Calculated properties

r²SCAN predicts that C$_{2}$Cr$_{4}$GaZn (P6$_{3}$/mmc) has a shear modulus μ of 75 GPa and a Young's modulus E of 190 GPa.
r2SCAN+rVV10 gives H$_{2}$Si$_{3}$CO$_{5}$ (Fmm2) a shear modulus μ of 25 GPa and a Young's modulus E of 56 GPa.
r²SCAN predicts that B$_{18}$HfMnTi$_{7}$ (R3m) has a shear modulus μ of 246 GPa and a Young's modulus E of 554 GPa.
r2SCAN+rVV10 gives PdRb$_{2}$Se$_{2}$ (Immm) a shear modulus μ of 15 GPa and a Young's modulus E of 40 GPa.
r²SCAN gives C$_{5}$HfW$_{4}$ (P6$_{3}$/mmc) a shear modulus μ of 264 GPa and a Young's modulus E of 639 GPa.
r2SCAN+U predicts that La2NiO4 (P42/ncm) has a shear modulus μ of 54 GPa and a Young's modulus E of 143 GPa.
r2SCAN+U predicts that TiRuO4 (Cc) has a shear modulus μ of 103 GPa and a Young's modulus E of 271 GPa.
r²SCAN predicts that TiV2O4 (Fd-3m) has a shear modulus μ of 64 GPa and a Young's modulus E of 171 GPa.
r²SCAN gives MnO$_{3}$Sr$_{2}$ (Pnma) a shear modulus μ of 46 GPa and a Young's modulus E of 118 GPa.
r²SCAN predicts that Mn$_{3}$TiVZr (P-3m1) has a shear modulus μ of 66 GPa and a Young's modulus E of 153 GPa.
r²SCAN predicts that AsCCr$_{2}$ (R-3m) has a shear modulus μ of 90 GPa and a Young's modulus E of 229 GPa.
r2SCAN+U gives AcFe$_{3}$O$_{7}$Sr (P2$_{1}$) a shear modulus μ of 37 GPa and a Young's modulus E of 99 GPa.
r²SCAN predicts that CNRe$_{2}$W (R3m) has a shear modulus μ of 240 GPa and a Young's modulus E of 603 GPa.
r²SCAN gives Sc2Te3 (R-3c) a shear modulus μ of 26 GPa and a Young's modulus E of 67 GPa.
r2SCAN+U gives orthorhombic CaO$_{3}$V (Pnma) a shear modulus μ of 100 GPa and a Young's modulus E of 255 GPa.
r2SCAN+U predicts that FeMn$_{2}$O$_{9}$Sr$_{2}$Y (P-3c1) has a shear modulus μ of 82 GPa and a Young's modulus E of 214 GPa.